Calculated properties

Calculations on the (10-10) surface of SrCa2MgAu4 (space group R-3m) (t_film = 5.7 Å) with r²SCAN+D3(BJ)-ATM (remark: doubtful: it includes the strain energy of another functional's geometry) yield a surface energy of 0.84 J m-2.

With rev-vdW-DF2, we obtain for a Ga_Pt center in Hf3PtS8 (space group P-3m1) (1/4 substitution) (remark: doubtful) a computed largest eigenvalue gap in the neighborhood of the Fermi level of 0.308 eV.

Calculations on the (100) surface of yttrium nickelate (space group Pnma) (t_film = 8.2 Å) with HSE yield an electron affinity of 5.49 eV.

Calculations on a neutral C vacancy in Al2C (space group P63/mmc) (54-atom cell) with SCAN+rVV10 yield a density of states within about 0.4 eV of the Fermi energy of 0.152 states/eV per atom.

Calculations on a (110) slab of Ta5Mo4Co (thickness ~9 Å, Pt replacing the outermost Co atoms) with GGA-PBEsol yield a density of states within about 0.2 eV of the Fermi energy of 0.745 states/eV per atom.

Calculations on Sc4GeBiTe2 (space group P2/m) with HSE yield a compression modulus of 70 GPa.

With AM05, we obtain for a (001) slab of Ni2PtF8 (thickness ≈ 8 Å, indices referred to the ordered cell) (remark: not the ground state) a max. atomic spin moment m_s of 1.624 μB.

Calculations on the (11-20) surface of Ti4GaC2As (space group P-6m2) (t_film = 4.6 Å) with HSE yield a density of states within about 0.2 eV of the Fermi energy of 0.273 states/eV per atom.